First-principles data

According to r²SCAN, the Cu interstitial in Rh1 Si1 (Pnma, #62) has a Bader charge of Cu of -0.51 e, a magnetic moment of Cu of 0 μB, a relaxation volume of 13.0 Å³, a shortest Cu-Si distance of 2.14 Å and a shortest Cu-Rh distance of 2.47 Å.
According to r2SCAN on r2SCAN+rVV10 geometries, a surface Cu atom (bonded to 8 Cu, and to Zr of the adsorbate; 0.3 Å below the adsorbate-free surface's top heavy atom) beside intact adsorbed ZrCl4 on bare Cu(100) surface (0.99 nm⁻² coverage) has a Bader charge of Cu (ground state) of -0.40 e and a Bader charge of Cu (with the core hole, counting its charge) of 0.04 e.
At the r²SCAN level, the Cu interstitial neighboring an Al atom occupying a Hf lattice site in monoclinic HfO2 (P21/c, #14) (charge +2, atom: Cu with 4 O at 1.81 to 1.85 Å, 1 Al at 2.52 Å and 1 Hf at 2.67 Å, part of the defect) shows a Bader charge of Cu (ground state) of 1.16 e.
At the r²SCAN level, an added Cu atom in Ni1 Si1 (Pnma, #62) (on a Ni site, having kicked out the Ni atom) shows a Bader charge of Cu of -0.07 e, a magnetic moment of Cu of 0 μB, a relaxation volume of 15.6 Å³, a shortest Cu-Si distance of 2.33 Å and a shortest Cu-Ni distance of 2.46 Å.